First-principles data

Task: estimate the r2SCAN on HSE06 geometries result for Cu on Zn's site next to Li on Zn's site in wurtzite ZnO [P63mc] (charge -1, spin 1/2, about Cs symmetry, nucleus: Zn with 4 O at 1.95 to 1.98 Å, 3.25 Å from the atom with the most spin).
Answer: quadrupole coupling constant of ⁶⁷Zn -1.12 MHz and atomic spin population (Voronoi partitioning) 0.003 electrons